{"compound": "W5Ag2", "space_group": "C2/m", "method": "EAM (force field)", "remark": "without LO-TO splitting", "highest zone-center phonon frequency [cm⁻¹]": 222}